With r2SCAN ΔSCF on r2SCAN+rVV10 geometries, we obtain for a C atom (in C3H9O4Si; bonded to 2 H, O and C) of the adsorbed product of the step O-SiHMe(OEt)* + O3 → O-SiMe(OEt)(OOOH)* (earlier: SiHMe(OEt)2 binds at O-H and loses OEt as EtOH) on α-cristobalite SiO₂(101) with 4.9 Q³ silanols/nm² (surface coverage 0.61 nm⁻²) (remark: its lab check passed, but had no case like this; the product may have lower forms) a C 1s BE (vs. E_vac of the adsorbate-free surface, one-point calibration to experiment) of 292.42 eV.

Calculations on a C atom (bonded to 3 H and C; 2.7 Å above the adsorbate-free surface's top heavy atom) of intact adsorbed AlEt3 on bare Co(0001) (coverage 1.19 per nm²) with RPBE ΔSCF on r2SCAN+rVV10 geometries (remark: its lab check passed, but had no case like this; partly dissociated, with a bond stretched by over 18%; at best metastable, as a reacted form is lower) yield an E_B(C 1s) (E_F = 0, calibrated to one experimental line) of 284.35 eV.

With PBEsol ΔSCF on r2SCAN+rVV10 geometries, we obtain for a C atom (in C2H6N; bonded to 3 H and N; one of 2 alike) of the adsorbed product of the step Sn(NMe2)4 → Sn(NMe2)3* + NMe2* on clean Ge(100)-p(2×2) with buckled dimers (surface coverage 0.78 nm⁻²) (remark: its lab check passed, but had no case like this; the product may have lower forms) a C 1s BE (vs. E_vac of the adsorbate-free surface, one-point calibration to experiment) of 290.00 eV.

With r2SCAN ΔSCF on r2SCAN+rVV10 geometries, we obtain for a C atom (in C7H9; bonded to 3 C) of the adsorbed product of the step Ru(EtCp)2 → Ru(EtCp)* + EtCp* on Ir(111)-(2×2) with 0.25 ML of O in fcc sites (surface coverage 0.98 nm⁻²) (remark: its lab check passed, but had no case like this; the product may have lower forms) an E_B(C 1s) (E_F = 0, calibrated to one experimental line) of 283.53 eV.

Calculations on a C atom (bonded to 2 C and O, and to O of the surface) of intact adsorbed acetylacetone (enol) on bare non-crystalline Al₂O₃ (surface coverage 0.90 nm⁻²) with PBEsol ΔSCF on r2SCAN+rVV10 geometries (remark: one small patch, and a learned potential made the glass; at best metastable, as a reacted form is lower) yield a C 1s BE (vs. E_vac of the adsorbate-free surface, one-point calibration to experiment) of 294.14 eV.

With HSE06 ΔSCF on r2SCAN+rVV10 geometries, we obtain for a C atom (bonded to 3 H and C; C-C 1.52 Å) of intact adsorbed AlEt3 on surface-fluorinated (1̄11)-oriented monoclinic HfO₂ (fluorine areal density 18.3 nm⁻²) (surface coverage 0.76 nm⁻²) (remark: its lab check passed, but had no case like this; the surface is metastable, as it has a lower form; partly dissociated, with a bond stretched by over 18%; a bond of the surface opens) a C 1s BE (vs. E_vac of the adsorbate-free surface, one-point calibration to experiment) of 290.72 eV.

Calculations on a C atom (in C2H5Zn; bonded to 3 H and C) of the adsorbed product of the step O-H* + ZnEt2 → O-ZnEt* + C2H6 on Si₀.₅Ge₀.₅(100) with all dimers as OH–Si–Ge–H, alternating in orientation along the row (surface coverage 0.82 nm⁻²) with HSE06 ΔSCF on r2SCAN+rVV10 geometries (remark: its lab check passed, but had no case like this; one random arrangement of the alloy; the product may have lower forms) yield a C 1s BE (vs. E_vac of the adsorbate-free surface, one-point calibration to experiment) of 289.73 eV.

Calculations on a C atom (in C2H5Zn; bonded to 2 H, C and Zn, and to Si of the surface) of reacted ZnEt2 (split into C2H5Zn (on C and Si) and C2H5 (on Si)) on non-passivated (112̄0) surface of 4H-SiC (surface coverage 0.93 nm⁻²) with PBEsol ΔSCF on r2SCAN+rVV10 geometries (remark: its lab check passed, but had no case like this; other products may be lower) yield a C 1s BE (vs. E_vac of the adsorbate-free surface, one-point calibration to experiment) of 290.05 eV and a C 1s binding energy shift relative to the substrate peak of 1.94 eV.

Calculations on a C atom (in C12H10Co2O6; bonded to O, C and 2 Co) of reacted dicobalt hexacarbonyl tert-butylacetylene (rearranged) on hydroxylated monoclinic ZrO2(-111), with 4.5 bridging OH per nm² (coverage 0.75 per nm²) with HSE06 ΔSCF on r2SCAN+rVV10 geometries (remark: its lab check passed, but had no case like this; other products may be lower) yield a C 1s BE (vs. E_vac of the adsorbate-free surface, one-point calibration to experiment) of 291.25 eV.

Calculations on a C atom (in C3H7O; bonded to 3 H and C; C-C 1.53 Å) of reacted iPrOH (split into C3H7O (on Ga) and H (on N)) on clean GaN(101̄0) (surface coverage 1.01 nm⁻²) with HSE06 ΔSCF on r2SCAN+rVV10 geometries (remark: its lab check passed, but had no case like this; other products may be lower) yield a C 1s BE (vs. E_vac of the adsorbate-free surface, one-point calibration to experiment) of 289.32 eV.

Calculations on a C atom (bonded to 3 H and Pt, and to W of the surface) of intact adsorbed Pt(MeCp)Me3 on clean W(110) (surface coverage 0.88 nm⁻²) with PBEsol ΔSCF on r2SCAN+rVV10 geometries (remark: its lab check passed, but had no case like this; partly dissociated, with a bond stretched by over 18%; at best metastable, as a reacted form is lower) yield an E_B(C 1s) (E_F = 0, calibrated to one experimental line) of 283.71 eV.

With HSE06 ΔSCF on r2SCAN+rVV10 geometries, we obtain for a C atom (in C6H18N3Zr; bonded to 2 H, N and C; one of 2 alike) of the adsorbed product of the step N-Zr(NEtMe)3* + NH3 → N-Zr(NH2)(NEtMe)2* + HNEtMe (earlier: Zr(NEtMe)4 binds at N-H and loses NEtMe as HNEtMe) on β-Si₃N₄ (0001) with surface densities of 6.0 nm⁻² for NH₂ and 6.0 nm⁻² for NH (surface coverage 0.67 nm⁻²) (remark: its lab check passed, but had no case like this; the product may have lower forms) a C 1s BE (vs. E_vac of the adsorbate-free surface, one-point calibration to experiment) of 289.25 eV.

Calculations on a C atom (in a molecule with no bond to the surface; bonded to 2 H, O and C) of intact adsorbed SiMe3(OEt) on Si(100)-2×1 surface saturated with H–Si–Si–OH dimers, all oriented the same way within a row (surface coverage 0.85 nm⁻²) with r2SCAN ΔSCF on r2SCAN+rVV10 geometries (remark: its lab check passed, but had no case like this; the surface is metastable, as it has a lower form) yield a C 1s BE (vs. E_vac of the adsorbate-free surface, one-point calibration to experiment) of 291.79 eV.

Calculations on a C atom (in C2H6InO3; bonded to 2 H, O and In) of the adsorbed product of the step O-InMe2* + O3 → O-InMe(CH2-OOOH)* (earlier: InMe3 binds at O-H and loses Me as CH4) on (111) facet of In₂O₃ in the bixbyite structure, hydroxylated to 3.4 bridging OH per nm² (surface coverage 0.56 nm⁻²) with HSE06 ΔSCF on r2SCAN+rVV10 geometries (remark: its lab check passed, but had no case like this; the product may have lower forms) yield a C 1s BE (vs. E_vac of the adsorbate-free surface, one-point calibration to experiment) of 289.92 eV.

With PBEsol ΔSCF on r2SCAN+rVV10 geometries, we obtain for a C atom (bonded to 3 H and C; one of 6 alike) of intact adsorbed 2,2,6,6-tetramethyl-3,5-heptanedione (enol) on bare Ru(0001) (coverage 0.63 per nm²) (remark: its lab check passed, but had no case like this) an E_B(C 1s) (E_F = 0, calibrated to one experimental line) of 283.93 eV.

With r2SCAN ΔSCF on r2SCAN+rVV10 geometries, we obtain for a C atom (bonded to 3 H and N; 2.0 Å above the adsorbate-free surface's top heavy atom; one of 2 alike) of intact adsorbed HfCp(NMe2)3 on OH-terminated anatase TiO₂(001) (4.7 terminal OH nm⁻²) (surface coverage 0.78 nm⁻²) (remark: its lab check passed, but had no case like this; the real surface's full reconstruction is left out; at best metastable, as a reacted form is lower) a C 1s BE (vs. E_vac of the adsorbate-free surface, one-point calibration to experiment) of 290.28 eV.